Formula; Symmetry; Method; V/N [A^3/atom]
Ag₆Cr₂O₈BrCl; P4mm, tetragonal; PBEsol+U; 16